Calculated properties

- CaCdPF (space group P4/nmm): PET-MAD-S 1.6 (machine-learned potential) ΔEf -1.95 eV/atom